Calculated properties

## GeSb2Te4 (R3m), ultrathin sheet, 2 ML
LDA results
cleavage energy: 0.43 J/m2

## CSi3 (P3m1), neutral Si vacancy (site 5 of 6), under -0.5% of biaxial strain in the (0001) plane, 32-atom cell
PBEsol results
remark: doubtful
density of states within about 0.4 eV of the Fermi level: 0.201 states/eV per atom